Simulation summary

When Ti segregated at the Σ3 (111)[1-10] symmetric tilt grain boundary in fcc Ir (solute in place of a boundary-plane Ir atom, 1 per 0.77 nm²) is calculated with r²SCAN (remark: this method missed its lab check), the segregation energy relative to a substitutional site in bulk Ir (negative = favorable segregation) is -0.09 eV.